Q: What does rVV10 give for Se substituting for Te (site 1 of 7) in Bi3Sb3S2Te7 (space group P1) (1 in 14)?
A: The substitution energy is -0.31 eV.

Task: estimate the hybrid DFT (HSE06) result for the (100) facet of tetragonal Pt2MnSc (space group No. 139) (8.2 Å film).
Answer: density of states within about 0.2 eV of the Fermi level 0.422 states/eV per atom, spin polarisation near the Fermi level -3.46 % and largest spin moment on one atom 4.648 μB

Q: What does HSE06+D3 give for an ultrathin sheet of monoclinic SnHf2Se5Te (space group No. 8) (1 layer)?
A: The calculated band gap is 0.51 eV.

Q: What does HSE12s give for Mo on the Cu site (Mo_{Cu}) in cubic CuBC4N4 (space group No. 215) (1 in 4) (remark: doubtful: the cell's symmetry or starting geometry may have kept it from a lower structure)?
A: The calculated gap between filled and empty levels is 0.303 eV.

Task: estimate the r²SCAN+rVV10 result for Fe on the Mo site (Fe_{Mo}) in tetragonal PdMoTa2 (space group No. 123) (1 in 8).
Answer: density of states within about 0.4 eV of the Fermi level 0.784 states/eV per atom, spin polarisation near the Fermi level 1.05 %, net spin moment of the cell 1.857 μB and largest spin moment on one atom 2.253 μB

Q: What does hybrid DFT (HSE06) give for Ta on the Sc site (Ta_{Sc}) in rhombohedral Sc2SbSe (space group No. 166) (1 in 14)?
A: The density of states within about 0.4 eV of the Fermi level is 0.293 states/eV per atom.

Task: estimate the DFT (PBEsol) result for tetragonal Ag2RhMg3 (space group No. 123).
Answer: density of states within about 0.4 eV of the Fermi level 0.314 states/eV per atom

Q: What does DFT (r2SCAN) give for neutral interstitial B (B_{i}) in trigonal Al11Co (space group No. 164) (48-atom cell, Co-rich) (remark: doubtful)?
A: The formation energy is 1.15 eV.

Task: estimate the DFT (r2SCAN) result for Ni on the Ge site (Ni_{Ge}) in alpha-quartz GeO2 (1 in 9).
Answer: lattice constant a 4.992 Å, lattice constant c 5.677 Å, mean distance from the doped site to its 4 nearest neighbours 1.788 Å and change in volume per atom 0.186 %

Task: estimate the optB86b-vdW result for monoclinic Ag2KCs3Sb2 (space group No. 6).
Answer: formation energy -0.43 eV/atom

Q: What does PET-OMat-S (machine-learned potential) give for tetragonal PdTi5 (space group No. 123)?
A: The shear modulus (Hill average) is 44.42 GPa, the Young's modulus (Hill average) is 118.0 GPa, the elastic constant C11 is 177.9 GPa, the elastic constant C12 is 61.19 GPa, the elastic constant C13 is 103.2 GPa and the elastic constant C33 is 136.3 GPa.

Q: What does PET-MAD-S 1.6 (machine-learned potential) give for rhombohedral Ga5N2P2Sb (space group No. 160)?
A: The elastic constant C44 is 48.61 GPa, the Poisson's ratio (Hill average) is 0.279, the longitudinal speed of sound in a polycrystal is 5.381 km/s, the transverse speed of sound in a polycrystal is 2.981 km/s and the elastic Debye temperature is 377.9 K.

Q: What does BEEF-vdW give for a neutral Ir antisite on the Co site (Ir_{Co}) (site 2 of 2) in tetragonal Ga2PtCo2IrMn2 (space group No. 115) (32-atom cell, from the pure elements) (remark: doubtful: it includes the strain energy of another functional's geometry)?
A: The formation energy is -0.11 eV.

Q: What does TASK give for rhombohedral Bi2SrLi4 (space group No. 166)?
A: The calculated smallest direct gap is 2.347 eV.

Task: estimate the DFT (LDA) result for the (101) facet of tetragonal AuCo2Zr2 (space group No. 127) (10.3 Å film).
Answer: work function 3.92 eV

Q: What does PET-OMat-S (machine-learned potential) give for a neutral S-on-Sn antisite (site 5 of 8) in Sn8Ge2S9Se (space group P1) (40-atom cell, from the pure elements)?
A: The formation energy is 1.46 eV.

Task: estimate the DFT (r2SCAN) result for Au on the Cu site (Au_{Cu}) in tetragonal Ga2CuPd3 (space group No. 123) (1 in 4).
Answer: density of states within about 0.4 eV of the Fermi level 0.346 states/eV per atom

Task: estimate the DFT (PBEsol) result for tetragonal MgRbSb (space group No. 129).
Answer: volume 33.3 Å³/atom

Task: estimate the DFT (PBEsol) result for C on the P site (C_{P}) in trigonal Cd2RbCsP2 (space group No. 164) (1 in 8).
Answer: substitution energy 4.47 eV

Q: What does HSEsol give for the (100) facet of monoclinic Ba2Si3O8 (space group No. 14) (12.4 Å film)?
A: The calculated band gap is 5.38 eV.

Q: What does r²SCAN+SOC give for the (11-20) facet of rhombohedral Sc2AsSe (space group No. 166) (7.6 Å film)?
A: The calculated band gap is 0.00 eV.

Q: What does DFT (LDA) give for Pt substituting for Ni (5-fold site) in Sr2CuNi3Sb4 (space group C222) (1 in 9) (remark: doubtful: it includes the strain energy of another functional's geometry)?
A: The substitution energy is -0.47 eV.

Task: estimate the MACE-MPA-0 (machine-learned potential) result for hexagonal GaCuPdY3Mg3 (space group No. 174).
Answer: shear modulus (Hill average) 26.23 GPa, Young's modulus (Hill average) 68.78 GPa, elastic constant C11 91.69 GPa, elastic constant C12 35.40 GPa, elastic constant C13 54.91 GPa and elastic constant C33 72.05 GPa

Task: estimate the hybrid DFT (HSE06) result for the (010) facet of orthorhombic CoPTe (space group No. 29) (17.4 Å film).
Answer: ionization potential 5.34 eV

Q: What does rVV10 give for an ultrathin sheet of orthorhombic CrSCl (space group No. 59) (1 layer)?
A: The cleavage energy is 0.32 J/m2.

Q: What does hybrid DFT (HSE06) give for Se on the As site (Se_{As}) in tetragonal In2AgAsS2 (space group No. 119) (1 in 5)?
A: The calculated widest gap near the Fermi level is 0.668 eV and the calculated gap between filled and empty levels is 0.000 eV.

Task: estimate the hybrid DFT (HSE06) result for orthorhombic Ga6InAs5Sb2 (space group No. 44).
Answer: calculated widest gap near the Fermi level 0.486 eV and calculated gap between filled and empty levels 0.486 eV

Q: What does DFT (r2SCAN) give for Na on the Si site (Na_{Si}) (site 6 of 7) in 21R-SiC (3.57% Na)?
A: The net spin moment of the cell is 1 μB and the largest spin moment on one atom is 0.301 μB.

Q: What does PBEsol+DMFT give for Fe8Si (space group I4/mmm)?
A: The largest lasting moment of a d shell in the paramagnet is 0.700 μB, the largest instantaneous moment of a d shell is 1.916 μB and the mass enhancement of the quasiparticles is 1.844.

Task: estimate the DFT (r2SCAN) result for the (101) facet of tetragonal SnMg4Sb (space group No. 123) (3.9 Å film).
Answer: density of states within about 0.2 eV of the Fermi level 0.454 states/eV per atom

Q: What does DFT (LDA) give for a neutral Zr vacancy (11-fold site) in Zr6ZnSb2 (space group P31m) (27-atom cell)?
A: The density of states within about 0.4 eV of the Fermi level is 0.936 states/eV per atom.

Task: estimate the rev-vdW-DF2 result for tetragonal RuLaGe (space group No. 129).
Answer: density of states within about 0.4 eV of the Fermi level 0.699 states/eV per atom